| Formula | Symmetry | Case | Method | Remark | Result |
|---|---|---|---|---|---|
| monoclinic Ba2PbSiSe6 | C2 | - | r²SCAN | - | effective mass of electrons 0.28 m0 |
| trigonal Ga9NAs8 | P31m | (10-10) biaxial strain, ε = +0.8% | GGA-PBEsol | doubtful: differences from other cells or methods may come from unequal k-meshes, smearings or other settings; without LO-TO splitting | maximum zone-center phonon frequency (no LO-TO splitting) 457 cm⁻¹ |
| orthorhombic InGa6As5Sb2 | Imm2 | - | PET-OMAD-S (machine-learned potential) | - | average volume per atom 25 Å³ per atom |
| tetragonal intermetallic SrNb2Au2 | I4/mmm | - | r²SCAN+SOC | - | enthalpy of formation -0.1 eV/atom |